Simulation summary

crystal	case	theory	remark	E_seg vs. substitutional solute in bulk IrAl (E_seg < 0: segregation favored) [eV]
S substituting for Al at the Σ3 (112)[1-10] symmetric tilt grain boundary in CsCl-type IrAl	substituting on the most open Al site, one solute atom per 0.88 nm²	r2SCAN	not checked against measurements	-0.84